Simulation summary

Calculations on AsP3 (Cm) with rVV10 yield a density of electronic states g(E) within roughly 0.2 eV on either side of the Fermi level of 0.157 states/eV per atom and a Fermi-surface average of v_F of 4.552 10⁵ m/s.

Calculations on AgZrHf (P4/mmm) with DFT (PBEsol) yield a density of electronic states g(E) within roughly 0.2 eV on either side of the Fermi level of 0.517 states/eV per atom.

With SOGGA, we obtain for a film with its surfaces parallel to the (110) planes of AuPdLaCa (thickness ≈ 10 Å, Cu substituted for the outermost Au) a density of electronic states g(E) within roughly 0.2 eV on either side of the Fermi level of 0.792 states/eV per atom.

Calculations on a (101) film of Sr2Ag2In (about 9 Å thick (on the ordered crystal's own axes), with Ba for the outermost Sr) with DFT (PBEsol) yield a density of electronic states g(E) within roughly 0.2 eV on either side of the Fermi level of 0.658 states/eV per atom.